Computed values

Formula	Space group	System	Functional	Remark	Result
WP2	C2/m	(100) surface, 14.8 Å film	MACE-MPA-0 (machine-learned potential)	-	E$_{surf}$ 1.61 J/m2
monoclinic Sn$_2$S$_3$Se	P2/m	bismuth on the selenium site, 1 of 4 replaced	PBE+D3(BJ)	-	unit-cell parameter a 6.437 Å; unit-cell parameter b 3.689 Å; unit-cell parameter c 11.94 Å; average distance from the dopant site to its 3 nearest neighbors 3.044 Å; atomic volume change ΔΩ/Ω$_0$ 1.540 %
Fe$_2$AlB$_2$ MAB phase	-	neutral iron-on-aluminum antisite defect, 25-site supercell	PBE	-	electronic density of states near the Fermi level (within about 0.4 eV) 0.511 states/eV per atom; electron spin polarization in an energy window around E$_F$ -13.73 %; net spin magnetization integrated over the cell 16.76 μB; largest on-site spin moment 2.603 μB
monoclinic Sc$_4$AlN$_5$	C2/m	-	SCAN	doubtful: it includes the strain energy of another functional's geometry	enthalpy of formation -2.01 eV per atom